Calculated properties

Compound & Symmetry & Case & Theory & Result \\
\hline
NaP2RbZn2 & No. 164 & - & GAM & lowest optical phonon at the zone centre (negative if imaginary) 27.84 cm⁻¹ \\
Al5P4Sb & I-4 & -3% biaxial strain in the (001) plane & DFT-PBEsol & lowest optical phonon at the zone centre (negative if imaginary) 108.9 cm⁻¹; mean lattice thermal conductivity at 300 K 22.82 W/(m K); lattice thermal conductivity across the c axis at 300 K 22.71 W/(m K); lattice thermal conductivity along the c axis at 300 K 23.02 W/(m K); mean lattice thermal conductivity at 300 K with a single isotope of each element 23.03 W/(m K) \\
AlCaPdSi2 & No. 119 & +3.6% equibiaxial strain in (100) & DFT-HSE06 & lowest optical phonon at the zone centre (negative if imaginary) 61.88 cm⁻¹ \\
Cu4Hg & No. 87 & - & WC & lowest optical phonon at the zone centre (negative if imaginary) 120.2 cm⁻¹ \\
Nb2Ta & No. 12 & under uniaxial strain of +0.5% in the [100] direction & MACE-MPA-0 (machine-learned potential) & lowest optical phonon at the zone centre (negative if imaginary) 138.1 cm⁻¹ \\
Ru2V3W & No. 123 & - & PET-OMAD-S (machine-learned potential) & lowest optical phonon at the zone centre (negative if imaginary) 106.6 cm⁻¹ \\
O6SnSrW & No. 149 & - & r2SCAN+D3(BJ)-ATM & lowest optical phonon at the zone centre (negative if imaginary) 75.27 cm⁻¹; mean electronic relative permittivity 3.865; long-wavelength refractive index (mean over directions) 1.966; birefringence (extraordinary less ordinary index) -0.293 \\
fluorite-type NiSi2 & - & (110)-plane biaxial strain: -2.25%, cell clamped out of plane & DFT-HSE06 & lowest optical phonon at the zone centre (negative if imaginary) 332.2 cm⁻¹ \\
MoP & P-6m2 & +3% shear strain between [0001] and [11-20] & DFT-HSE06 & lowest optical phonon at the zone centre (negative if imaginary) 393.0 cm⁻¹ \\
HfZrN2 & P63/mmc & - & PET-MAD-S 1.6 (machine-learned potential) & lowest optical phonon at the zone centre (negative if imaginary) 85.89 cm⁻¹ \\
LuO8ScV2 & No. 119 & - & DFT-HSE06 & lowest optical phonon at the zone centre (negative if imaginary) 109.0 cm⁻¹ \\
wurtzite CdTe & - & sheared by +3% between the [11-20] and [1-100] axes & PET-OMat-S (machine-learned potential) & lowest optical phonon at the zone centre (negative if imaginary) 28.46 cm⁻¹ \\